Simulation summary

## orthorhombic Mg7ZnO8 (Pmmm, orthorhombic), neutral V_Mg (site 2 of 4), supercell size: 32 atoms
DD-r2SCANH results
theoretical E_gap (HOMO-LUMO): 0.000 eV
M_tot per cell: 2 Bohr magnetons
largest local spin magnetic moment μ_spin: 0.394 Bohr magnetons

## rhombohedral CaNiO3 (R-3c, rhombohedral), Y_Ca, 1 out of 8
r2SCAN results
theoretical E_gap (HOMO-LUMO): 0.000 eV

## trigonal Sn5Ge7Si4 (P3m1, trigonal), Al_Sn (next to 3 Si and 1 Sn), 1 out of 15
HSE06 results
theoretical E_gap (HOMO-LUMO): 0.000 eV

## trigonal In2AlPSb2 (P3m1, trigonal), neutral In_Al (next to 4 Sb), supercell size: 48 atoms
HSE06 results
theoretical E_gap (HOMO-LUMO): 0.075 eV

## ZnRhF6 (R-3)
HISS results
theoretical E_gap (HOMO-LUMO): 3.437 eV
largest local spin magnetic moment μ_spin: 0.733 Bohr magnetons

## tetragonal Sr2As (I4/mmm, tetragonal), Bi_As, 1 out of 10
vdW-DF-C09 results
theoretical E_gap (HOMO-LUMO): 0.000 eV

## orthorhombic KNbO3, neutral C_i, supercell size: 30 atoms
r2SCAN results
theoretical E_gap (HOMO-LUMO): 0.706 eV

## RuAl2 (Fddd), In substituting for Al, 1 in 32
vdW-DF3-opt2 results
theoretical E_gap (HOMO-LUMO): 0.074 eV